Computed values

formula & system & functional & remark & out-of-plane IR intensity per cell [km/mol] \\
\hline
α-cristobalite SiO2(101) with 4.9 single silanols per nm² & band of the rock of CH3 bonded to C (mixed with the C-C stretch of CH3 bonded to C; the 4th highest in wavenumber of 5 such; 2 modes per cell) at the reacting site after the step O-HfCl3* + tBuOH → O-HfCl2(OtBu)* + HCl (earlier: HfCl4 binds at O-H and loses Cl as HCl), 1.6 nm² cell & DFT-PBEsol & not checked against measurements; the product may have lower forms & 4.7 \\